Task: estimate the GGA-PBEsol result for MgCdZnS3 (space group P1, triclinic) (at the lattice parameters of MgCdZnSe3).
Answer: lowest zone-center optical phonon frequency (negative if imaginary) 59.80 cm-1, average high-frequency dielectric constant 5.540 and long-wavelength index of refraction (isotropic average) 2.354

Q: What does r²SCAN give for Hg3ZnSeTe3 (space group Pmm2)?
A: The lowest zone-center optical phonon frequency (negative if imaginary) is 17.03 cm-1.

Q: What does GGA-PBEsol give for LiCaAs (space group P4/nmm, tetragonal)?
A: The lowest zone-center optical phonon frequency (negative if imaginary) is -138.4 cm-1, the average high-frequency dielectric constant is 7.170 and the long-wavelength index of refraction (isotropic average) is 2.678.

Q: What does r²SCAN give for Na2CaHfTe4 (space group P2/m, monoclinic) (pressurized to 4 GPa)?
A: The lowest zone-center optical phonon frequency (negative if imaginary) is 51.54 cm-1.

Task: estimate the SevenNet-0 (machine-learned potential) result for Sr2CaCu (space group P4mm).
Answer: lowest zone-center optical phonon frequency (negative if imaginary) 45.12 cm-1

Q: What does PET-MAD-S 1.6 (machine-learned potential) give for KNa2Au3P2 (space group R-3m, rhombohedral) (+4.5% [1-100]/[0001] shear strain)?
A: The lowest zone-center optical phonon frequency (negative if imaginary) is 42.22 cm-1.

Q: What does HSE06 give for PdIr7Si4 (space group I-42m)?
A: The lowest zone-center optical phonon frequency (negative if imaginary) is 87.97 cm-1.

Q: What does r2SCAN+D3(BJ)-ATM give for BiGaO3 (space group Cm, monoclinic) (pressurized to 9 GPa)?
A: The lowest zone-center optical phonon frequency (negative if imaginary) is 53.37 cm-1, the average high-frequency dielectric constant is 5.439 and the long-wavelength index of refraction (isotropic average) is 2.332.

Task: estimate the r²SCAN result for CoPdNi2 (space group R3m, rhombohedral) ((0001) plane strained biaxially by +1.2%).
Answer: lowest zone-center optical phonon frequency (negative if imaginary) 75.40 cm-1

Q: What does r²SCAN give for MgHfO3 (space group R-3, rhombohedral) (at the lattice parameters of CdHfO3)?
A: The lowest zone-center optical phonon frequency (negative if imaginary) is 92.95 cm-1, the average high-frequency dielectric constant is 3.665, the long-wavelength index of refraction (isotropic average) is 1.914 and the double refraction (n_e − n_o) is -0.130.

Task: estimate the r²SCAN result for ordered Mg0.25Cd0.5Zn0.25Te (space group R3m, rhombohedral).
Answer: lowest zone-center optical phonon frequency (negative if imaginary) 25.40 cm-1, average high-frequency dielectric constant 6.867 and long-wavelength index of refraction (isotropic average) 2.620

Task: estimate the HSE06 result for Ti2WAl (space group P4/mmm, tetragonal).
Answer: lowest zone-center optical phonon frequency (negative if imaginary) 188.3 cm-1

Task: estimate the rVV10 result for BeZnI3Br (space group P1, triclinic).
Answer: lowest zone-center optical phonon frequency (negative if imaginary) 44.02 cm-1

Q: What does PET-MAD-S 1.6 (machine-learned potential) give for Rb2ZnGeSe4 (space group I-42m)?
A: The lowest zone-center optical phonon frequency (negative if imaginary) is 51.64 cm-1.

Task: estimate the HSE06 result for CaF2 (space group Fm-3m, cubic) (+3.38% [110]/[001] shear strain).
Answer: lowest zone-center optical phonon frequency (negative if imaginary) 233.0 cm-1

Task: estimate the GGA-PBEsol result for TiSn2 (space group I4/mcm, tetragonal).
Answer: lowest zone-center optical phonon frequency (negative if imaginary) 75.55 cm-1

Q: What does r²SCAN give for FrInSe2 (space group R-3m, rhombohedral)?
A: The lowest zone-center optical phonon frequency (negative if imaginary) is 42.60 cm-1, the average high-frequency dielectric constant is 6.429 and the long-wavelength index of refraction (isotropic average) is 2.536.

Q: What does GGA-PBEsol give for InAl2NP2 (space group P3m1, trigonal) (pressurized to 4 GPa)?
A: The lowest zone-center optical phonon frequency (negative if imaginary) is 64.83 cm-1.

Task: estimate the HISS result for LaCu2Ga3 (space group P6/mmm, hexagonal).
Answer: lowest zone-center optical phonon frequency (negative if imaginary) 90.41 cm-1

Q: What does HSE06 give for Ca3In2Al (space group Cmmm, orthorhombic)?
A: The lowest zone-center optical phonon frequency (negative if imaginary) is 32.09 cm-1.

Task: estimate the r²SCAN result for LuMoN3 (space group Ama2, orthorhombic).
Answer: lowest zone-center optical phonon frequency (negative if imaginary) 74.93 cm-1

Task: estimate the PET-OMat-S (machine-learned potential) result for Sc2CoAg (space group P4/mmm, tetragonal) (remark: doubtful: it relaxed to a cell whose proportions differ from the given one's by over 8%).
Answer: lowest zone-center optical phonon frequency (negative if imaginary) 95.91 cm-1

Q: What does HSE12s give for Cr2Pd (space group P4/nmm, tetragonal) (pressurized to 2 GPa)?
A: The lowest zone-center optical phonon frequency (negative if imaginary) is 102.7 cm-1.

Q: What does PET-OMAD-S (machine-learned potential) give for ordered Mg0.25Hg0.75S0.75Se0.25 (space group R3m, rhombohedral)?
A: The lowest zone-center optical phonon frequency (negative if imaginary) is 20.06 cm-1.

Task: estimate the GGA-PBEsol result for ordered Hg0.4Mg0.6S0.4Te0.6 (space group Imm2, orthorhombic).
Answer: lowest zone-center optical phonon frequency (negative if imaginary) 12.49 cm-1

Task: estimate the MACE-MPA-0 (machine-learned potential) result for Al4N3P (space group P3m1, trigonal).
Answer: lowest zone-center optical phonon frequency (negative if imaginary) 106.5 cm-1

Task: estimate the PBEsol+D3(BJ) result for CO2 (space group R-3m) (at 3 GPa).
Answer: lowest zone-center optical phonon frequency (negative if imaginary) 215.2 cm-1

Task: estimate the PET-MAD-S 1.6 (machine-learned potential) result for SrRh4P3 (space group P4/mmm, tetragonal).
Answer: lowest zone-center optical phonon frequency (negative if imaginary) 70.14 cm-1

Q: What does GGA-PBEsol give for CsBeBrCl2 (space group Cc) (-2.4% uniaxial strain along [100])?
A: The lowest zone-center optical phonon frequency (negative if imaginary) is 31.22 cm-1, the average high-frequency dielectric constant is 2.722 and the long-wavelength index of refraction (isotropic average) is 1.650.

Task: estimate the GGA-PBEsol result for V2Ir3In (space group P4/mmm).
Answer: lowest zone-center optical phonon frequency (negative if imaginary) 63.15 cm-1

Q: What does PET-OMAD-S (machine-learned potential) give for WNi4 (space group I4/m, tetragonal) (+2.4% strain along [110], no Poisson relaxation)?
A: The lowest zone-center optical phonon frequency (negative if imaginary) is 165.3 cm-1.

Q: What does rVV10 give for CaGeBr4 (space group C2/m, monoclinic) (at the lattice parameters of CaGeCl4)?
A: The lowest zone-center optical phonon frequency (negative if imaginary) is 37.45 cm-1.